We ran harmonic transition-state theory on RPBE//rev-vdW-DF2 on the elementary step SiHCl* → SiH* + Cl* on the Ni-terminated (100) surface of δ-Ni₂Si (axes b < a < c) and found that its lg(k_fwd/s⁻¹) at 200 °C is 8.6, its lg(k_fwd/s⁻¹) at 300 °C is 9.3, its lg(k_fwd/s⁻¹) at 400 °C is 9.8 and its log10 of the reverse rate constant in s⁻¹ at 300 °C, per site at unit coverages is 9.4.
We ran LAK on r2SCAN geometries on an O atom (bonded to 1 Ga and 2 Zn; 3.32 Å from the defect) at an O vacancy (charge 0; the missing O was bonded to 2 In and 2 Zn; nearest metals Zn at 1.7 Å, In at 1.7 Å, In at 2.3 Å, Zn at 3.0 Å and Ga at 3.5 Å) in amorphous mixed oxide of indium, gallium and zinc in the atomic proportions 1:1:2 (remark: such values missed their lab check; a learned potential made the glass; the structure isn't a minimum in HSE06) and found that its electric quadrupole coupling constant C_Q of the O-17 nucleus is 2.81 MHz.
When the transition state of the gas-phase protolysis CoCp2 + HI → CoCpI + CpH (doublet path, step 1 of 2) is calculated with ωB97X-D3(BJ), the cobalt–carbon distance for the bond that the reaction cleaves is 2.07 angstrom, the Mayer bond order of the Co–C bond broken in the reaction is 2.16, the hydrogen–iodine distance for the bond that the reaction cleaves is 1.99 angstrom, the Mayer bond order of the H–I bond broken in the reaction is 0.52, the r(Co–I) for the bond made in the reaction is 4.00 angstrom and the Mayer bond index of the Co-I bond that the reaction creates is 0.07.
When the antiphase boundary on (1 1 0) with displacement vector 1/2[1 -1 0] in L12 Al3Sc is calculated with PBEsol (remark: not checked against measurements), the γ_APB is 0.593 J/m².
When the N–P complex (N_O–P_Si) in low quartz (silica) (defect charge +1, electron spin 1/2, point symmetry ~C1) is calculated with r2SCAN on HSE06 geometries, the total spin-up minus spin-down population of the N atoms is 0.82 electrons, the total spin-up minus spin-down population of the O atoms is 0.18 electrons, the total spin-up minus spin-down population of the P atoms is 0.00 electrons and the total spin-up minus spin-down population of the Si atoms is 0.00 electrons.
We ran HSE06 on r2SCAN geometries on a Zn atom (neighbours O at 1.91, 1.97, 2.04 and 2.41 Å; H at 1.81 Å; nearest metal Zn at 2.83 Å; 1.81 Å from the defect) at an O vacancy holding two H (charge +1; as two H on metals; the missing O was bonded to 1 In and 3 Zn; nearest metals In at 1.9 Å, Zn at 2.1 Å, Zn at 2.2 Å, Zn at 2.4 Å and In at 3.3 Å) in amorphous indium-zinc oxide (1:3 In:Zn) (remark: a learned potential made the glass; the structure isn't a minimum in HSE06; this form is never the stable one in HSE06) and found that its spin-up minus spin-down s-electron count in the atomic PAW sphere is -0.014 electrons, its atomic p spin population (PAW sphere) is 0.001 electrons and its d-orbital spin population in the atom's PAW sphere is 0.055 electrons.
When the N–C complex (N_Si–Cᵢ) in silicon (minimum-energy configuration at every charge state) is calculated with HSE06, the (0/1-) acceptor level above the valence band is 0.97 eV, the linear pressure coefficient of ε(0/-1) − E_VBM is -15 meV/GPa and the pressure dependence of the (0/-1) level depth below E_C, d(E_C − E_T)/dP is -3 meV/GPa.
When a H interstitial (Hᵢ) in ferroelectric orthorhombic hafnium oxide (defect charge 0, electron spin 1/2, point symmetry ~C1) is calculated with HSE06 (remark: this charge is never the stable one; the electron may be partly the host's own), the total spin-up minus spin-down population of the H atoms is 0.28 electrons, the total spin-up minus spin-down population of the Hf atoms is 0.39 electrons and the total spin-up minus spin-down population of the O atoms is 0.33 electrons.
We ran LAK on r2SCAN geometries on an In atom (bonded to 6 O; 2.71 Å from the defect) at an O vacancy holding one H (charge -1; as H on metal; the missing O was bonded to 1 In and 2 Ga; nearest metals Ga at 1.7 Å, Ga at 1.9 Å, In at 2.0 Å, In at 3.2 Å and Ga at 3.2 Å) in amorphous indium-gallium oxide (3:1 In:Ga) (remark: such values missed their lab check, which had only other elements; a learned potential made the glass; it may ionize in a larger cell; metals trap two of the electrons, and in HSE06 such forms are almost never as stable as charge +1) and found that its ¹¹⁵In C_Q is -199 MHz.
We ran TASK on r2SCAN geometries on InGaZnO4 (R3m) with Sb on 6.25% of the Zn sites (7.7×10²⁰ cm⁻³) (crystal with Ga and Zn in separate layers, periodic array of neutral dopants, at the undoped r2SCAN lattice, site symmetry m, no spin-orbit coupling) (remark: not checked against measurements) and found that its calculated mean energy of the Sb s level in the gap (above the valence band edge) is 1.40 eV, its calculated bottom of the Sb s level in the gap (above the valence band edge) is 1.29 eV, its calculated top of the Sb s level in the gap (above the valence band edge) is 1.43 eV, its filling of the Sb s level in the gap is 100 % and its share on Sb of the Sb s level in the gap is 30 %.
When the aqueous conversion of [Co(C3H4N2)(OH)(H2O)4]⁺ (octahedral, quartet, ligand bound by 1 ring N, protonated at ring N) to [Co(C3H4N2)(OH)(H2O)3]⁺ (trigonal bipyramidal, quartet, ligand bound by 1 ring N, protonated at ring N) (balanced by liquid water; ligand, in any protonation state: pyrazole) is calculated with ωB97M-V/SMD//B3LYP-D4 with no outer waters (remark: not checked against measurements), the standard free energy change ΔG° at 25 °C is 5.2 kJ mol⁻¹.
We ran r2SCAN-D4//ωB97X-D3(BJ) on the gas-phase ion-pair formation e⁻ + Ta(O)Me2 → TaMe2⁺ + O⁻ + e⁻ (remark: not checked against measurements) and found that its thermochemical threshold at 0 K is 13.43 eV.
When Heusler Ni₂HfAl [Fm3̄m] is calculated with r2SCAN + SOC (remark: not checked against measurements), the ballistic conductance per unit area across the (001) plane is 0.664 ×10¹⁵ S/m², the ballistic conductance per unit area across the (110) plane is 0.762 ×10¹⁵ S/m², the ballistic conductance per unit area across the (111) plane is 0.821 ×10¹⁵ S/m² and the average Sharvin conductance per unit area over all plane orientations is 0.761 ×10¹⁵ S/m².
We ran r2SCAN+rVV10 on a slab model of the orthorhombic Pca21 Hf₀.₅Zr₀.₅O₂ (010) surface (free-standing, 2 cation layers) (polarization along the c axis, alternating Hf/Zr layers, coverage of 2 H₂O per 27 Å² on each surface) (remark: not checked against measurements) and found that its (d_1,2 − d_bulk)/d_bulk for cation planes numbered from the surface (mean over both sides of the slab) is -1.3 %.
When a Ga atom (neighbours O at 1.84, 1.86 and 1.86 Å; nearest metal Zn at 3.02 Å; 1.82 Å from the defect) with the most spin in its sphere at an O vacancy (charge +1; the missing O was bonded to 1 In, 1 Ga and 2 Zn; nearest metals Ga at 1.8 Å, Zn at 2.2 Å, Zn at 2.3 Å, In at 2.5 Å and Zn at 3.5 Å) in amorphous mixed oxide of indium, gallium and zinc in the atomic proportions 2:1:3 is calculated with r2SCAN (remark: a learned potential made the glass; this form is never the stable one in HSE06), the spin-up minus spin-down s-electron count in the atomic PAW sphere is 0.074 electrons, the atomic p spin population (PAW sphere) is 0.095 electrons and the d-orbital spin population in the atom's PAW sphere is 0.006 electrons.
We ran transition-state theory on optB88-vdW//r2SCAN+rVV10 on the reaction Hf(MeCp)2Me(OMe) → C14H19HfO* + H* (by C-H scission; Hf(MeCp)2Me(OMe) = methoxo(methyl)bis(methylcyclopentadienyl)hafnium) at a full inhibitor layer of (dimethylamino)trimethylsilane (bound by SiMe3(NMe2) → SiC5H14N* + ½ H2; 1.9 per nm²) on bare Ru(0001) (1.57 nm² cell, gas at 10 Pa) (remark: not checked against measurements; an unconfirmed saddle; assumes that the H is carried off; the inhibitors move aside, over an unknown barrier; with estimated vibrations) and found that its log10 of net reaction events per site per second at 150 °C, disregarding competing reactions is -5.2, its log10 of net reaction events per site per second at 250 °C, disregarding competing reactions is -5.1 and its log10 of net reaction events per site per second at 350 °C, disregarding competing reactions is -5.0.
We ran r2SCAN+rVV10 on a full inhibitor layer of methanesulfonic acid (bound by MeSO3H → CH3SO3* + ½ H2) on clean (110) facet of W (inhibitor coverage 6.1 nm⁻² (molecules), 1.48 nm² cell) and found that its widest pinhole diameter upon removal of the most weakly adsorbed molecule is 0.6 angstrom, its surface coverage θ from the molecules' van der Waals radii is 0.99, its diameter of the largest pinhole in the layer is 0.4 angstrom and its mean vertical distance from the surface to the molecules' topmost atoms is 5.0 angstrom.
When magnesium-doped wurtzite ZnO (25% of cation sites) (zero stress, one Zn₃₆Mg₁₂O₄₈ special quasirandom structure (SQS)) is calculated with HSE06 (remark: not checked against measurements), the stiffened longitudinal acoustic velocity along c is 6.74 km/s.
We ran r2SCAN on interstitial H atom in the vicinity of the a-HfO₂/a-In₃GaZn₂O₈ interface (3.0 Å into the amorphous In3GaZn2O8 from interface 1, bonded to 1 O at charge +1, bonded to 2 O at charge -1, Fermi level at the VBM of amorphous In3GaZn2O8, against H2 molecules) (remark: one site in one model; probably a metastable form; not checked against measurements) and found that its formation energy of the defect with charge q = 0 is 2.21 eV.
When Li replacing Al (Li_Al) in aluminum arsenide (1×10²⁰ cm⁻³ of defects in the -2 charge state, neglecting phonon-carrier scattering) is calculated with r2SCAN + T-matrix and Boltzmann transport (remark: this method missed its lab check on dopants that give free carriers; the defect's scattering is probably a little low; the change in the bonds probably reaches beyond the atoms calculated), the lattice thermal conductivity at 300 K with a boundary scattering length of 20 nm is 6.75 W m-1 K-1, the lattice thermal conductivity at 300 K with a boundary scattering length of 100 nm is 13.9 W m-1 K-1 and the lattice thermal conductivity at 300 K with a boundary scattering length of 1000 nm is 25.6 W m-1 K-1.
We ran LDA on rescaled PBEsol geometries on the (701) surface of Mo [Im-3m] (unreconstructed, vicinal to (100)) (remark: not checked against measurements) and found that its workfunction is 4.18 eV. In experiments on Mo (bcc, Im-3m), the work function is 4.6 eV.
When Si₂H₆ on non-crystalline Al₂O₃ with 7.2 F per nm² (undissociated, 0.90 molecules/nm²) is calculated with r2SCAN+rVV10 (remark: not checked against measurements; one small patch, and a learned potential made the glass; the surface is metastable, as it has a lower form), the adsorption energy (negative if bound) is -0.59 eV.
When a Zn atom (bonded to 5 O; 2.58 Å from the defect) at interstitial H (charge +1; as a hydroxyl; nearest metals Zn at 2.5 Å, Zn at 2.6 Å, In at 2.8 Å, Zn at 2.9 Å and Zn at 3.0 Å) in amorphous mixed oxide of indium, gallium and zinc in the atomic proportions 2:1:2 is calculated with r2SCAN (remark: such values missed their lab check; a learned potential made the glass), the ⁶⁷Zn NQCC (C_Q) is 12.4 MHz and the EFG tensor asymmetry is 0.84.
When the aqueous conversion of [Ag(H2O)4]⁺ (tetrahedral, singlet) to [Ag(H2O)3]⁺ (T-shaped, singlet) (equation balanced using liquid H2O) is calculated with ωB97M-V/SMD//B3LYP-D4 with 12 explicit outer waters and a learned potential's vibrations (remark: not checked against measurements; unsure by about 10 kJ/mol), the standard free energy change ΔG° at 25 °C is 24.0 kJ mol⁻¹.